Computed values

At the RPBE//r²SCAN+rVV10 level, the etch step *AlF + *F → AlF2(g) (the Al is an adatom, and takes F from the terrace) on Al(111) with 3.6 F per nm² on its terrace (1.10 nm² cell) (remark: not checked against measurements; a lower path may exist; the saddle may be that of another motion) shows an activation barrier of 0.04 eV and a reverse barrier (from the adsorbed products) of 0.62 eV.
According to HSE06-D3(BJ)//r²SCAN+rVV10, the etch step (*O)2SiF2 + CF2(g) → (*O)SiF2-CF2-*O (CF2 inserting into the Si-O back bond; once the site has reacted with 1 HF) on amorphous SiO$_{2}$ with a surface OH concentration of 4.1 × 10¹⁴ cm⁻² (cleaving the 1.61 Å bond of one Si at the site, initially bound to F (1.57, 1.58 Å) and O (1.59, 1.61 Å), 1.45 nm² slab cell) (remark: r2SCAN+rVV10 missed its lab check on barriers; one patch of a glass that a learned potential made; one site of one small amorphous model; the surface is metastable, as it has a lower form) has an activation barrier (from the adsorbed state) of 0.65 eV, a transition-state energy (relative to the separated reactants) of 0.29 eV and a reverse barrier of 1.26 eV.
According to RPBE//r²SCAN+rVV10, the etch step Cl2(g) → Cl (held as an anion, near the surface but with no covalent bond to it) + Cl (on a further Si and a further Si), with the surface's Si-Si parted (the first reaction of Cl2 near the Si-Si back bond of (*Si)SiCl3; once the site has reacted with 2 Cl2; Ge in place of one of the site's Si neighbours) on Si(100)-(2×1), with one Cl on each dimer atom (1.18 nm² cell) (remark: r2SCAN+rVV10 missed its lab check on barriers; a higher saddle may lie on the way; another bond may react more easily; includes the strain of a crowded layer) has an activation barrier (from the adsorbed state) of 1.56 eV, a transition-state energy (relative to the separated reactants) of 1.70 eV, a reverse barrier of 0.25 eV and an overall barrier (largest rise from any state to a later one) of 1.70 eV.
At the optB88-vdW//r²SCAN+rVV10 level, the reaction SiMe3(NMe2) → C5H14NSi* + H* (by C-H scission, on the surface's metal atoms; SiMe3(NMe2) = (dimethylamino)trimethylsilane) on 0.50 ML O/W(110) in the (2×1) phase (3-fold hollow sites) (1.13 nm² periodic slab model) (remark: r2SCAN+rVV10 missed its lab check on barriers; a lower path may exist) shows an activation barrier (from the adsorbed state) of 0.38 eV and a transition-state energy (relative to the separated reactants) of -0.52 eV.